* a-InGaZnO4 (low density, 4.75 g/cc), O atom (neighbours Zn at 1.94 Å (which has 4 O), In at 2.03 Å (5 O), In at 2.08 Å (3 O); 3.32 Å from the defect) at interstitial H (charge -1; as H on metal; nearest metals In at 1.7 Å, Zn at 2.8 Å, Ga at 3.6 Å and Ga at 3.8 Å): HSE06 ΔSCF on r2SCAN geometries (remark: not checked against measurements; a learned potential made the glass; usually not the lowest form at this charge; without the cell's charged background, about 0.2 eV higher per unit of positive charge) O 1s core-level binding energy shift relative to the O average in the defect-free film -0.62 eV